Simulation summary

Compound, Symmetry, Case, Method, Result
Os₂Nb₂La, "I4/mmm, no. 139", 189Os Mössbauer spectrum, r2SCAN, isomer shift δ at the Os site referred to the iridium-189 source -2.44 mm/s
OsSrRa₂O₆, "I4/m, no. 87", 189Os Mössbauer spectrum, r2SCAN, isomer shift δ at the Os site referred to the iridium-189 source -1.08 mm/s
filled skutterudite Os₄LaSb₁₂, -, 189Os Mössbauer spectrum, r2SCAN, isomer shift δ at the Os site referred to the iridium-189 source 0.78 mm/s
OsNb₂B₂, "P4/mnc, no. 128", 189Os Mössbauer spectrum, r2SCAN, isomer shift δ at the Os site referred to the iridium-189 source -0.56 mm/s
AgOsLu₂, "Fm-3m, no. 225", 189Os Mössbauer spectrum, r2SCAN, isomer shift δ at the Os site referred to the iridium-189 source -1.55 mm/s; Os quadrupole coupling constant 0.00 mm/s
OsRhYb₂O₆, "C2/m, no. 12", 189Os Mössbauer spectrum, r2SCAN, isomer shift δ at the Os site referred to the iridium-189 source 0.89 mm/s
OsKP, "P4/nmm, no. 129", 189Os Mössbauer spectrum, r2SCAN+rVV10, isomer shift δ at the Os site referred to the iridium-189 source 0.45 mm/s
Os₂BaO₆, "P-31m, no. 162", 189Os Mössbauer spectrum, r2SCAN, isomer shift δ at the Os site referred to the iridium-189 source -0.01 mm/s
Os₄Pr₃Ge₁₃, "Pm-3n, no. 223", 189Os Mössbauer spectrum, r2SCAN, isomer shift δ at the Os site referred to the iridium-189 source 0.40 mm/s
OsTc₄Ta₅, "P4/mmm, no. 123", 189Os Mössbauer spectrum, r2SCAN, isomer shift δ at the Os site referred to the iridium-189 source -0.72 mm/s
osmium digermanide, "C2/m, no. 12", 189Os Mössbauer spectrum, r2SCAN, isomer shift δ at the Os site referred to the iridium-189 source 0.76 mm/s
OsURbO₆, "Imma, no. 74", 189Os Mössbauer spectrum, r2SCAN, isomer shift δ at the Os site referred to the iridium-189 source -0.22 mm/s
Os₄Ho₃Si₁₃, "Pm-3n, no. 223", 189Os Mössbauer spectrum, r2SCAN, isomer shift δ at the Os site referred to the iridium-189 source -0.34 mm/s
Os₂U, "Fd-3m, no. 227", 189Os Mössbauer spectrum, r2SCAN, isomer shift δ at the Os site referred to the iridium-189 source -1.46 mm/s